Crystal & Case & Functional & Remark & Isotropic ¹⁷⁷Hf hyperfine coupling a [MHz] & Axial ¹⁷⁷Hf hyperfine coupling b (A∥ = a + 2b) [MHz] \\
\hline
ferroelectric orthorhombic hafnium oxide & titanium–yttrium complex (Ti(Hf)–Y(Hf)), charge 0, spin 1/2, about C1 symmetry, nucleus: Hf with 7 O at 2.08 to 2.20 Å, 2.13 Å from the atom with the most spin & r2SCAN on HSE06 geometries & hardly checked against measurements for such a metal; a lower, rearranged state exists; the electron may be partly the host's own; the isotropic part lacks core polarization & -17.2 & -0.47 \\